Computed values

According to r2SCAN, Be2GeSiN4 (I-4) has a beryllium phonon band centre of 619 cm⁻¹, a germanium phonon band centre of 297 cm⁻¹, a silicon phonon band centre of 542 cm⁻¹ and a nitrogen phonon band centre of 660 cm⁻¹.
At the r2SCAN+SOC level, AgZn2GaSe4 (silver zinc gallium selenide) (Pm) (remark: The undoped crystal's own electrons and holes change the coefficient by 10 μV/K or more up to 10¹⁹ per cm³ at 300 K, up to 10²⁰ at 600 K and up to 10²⁰ at 900 K, and the second set's often at heavier doping and lower temperature too. Those values, of which some even have their sign reversed, hang on the gap, and on giving electrons and holes the same relaxation time. r2SCAN usually makes a gap too narrow. HSE06 gives these bands a gap of 0.53 eV) shows an undoped electrical conductivity over relaxation time at 300 K of 0.48 ×10¹⁸ per Ω m s, an undoped electrical conductivity over relaxation time at 600 K of 1.6 ×10¹⁸ per Ω m s and an undoped electrical conductivity over relaxation time at 900 K of 3.1 ×10¹⁸ per Ω m s.
According to HSE06+SOC, hole-type charge carriers in Mg2CdSeS2 (Cmc21) has a peak thermoelectric power factor per relaxation time at 300 K of 7.7 ×10¹⁰ W/(m K² s), a peak thermoelectric power factor per relaxation time at 600 K of 18 ×10¹⁰ W/(m K² s) and a peak thermoelectric power factor per relaxation time at 900 K of 27 ×10¹⁰ W/(m K² s).
At the PBEsol level, C1b MnPtSn shows a 300 K current-weighted mean free path of conduction electrons of 15 nm and a current spin polarization (majority spin positive) of 75 %.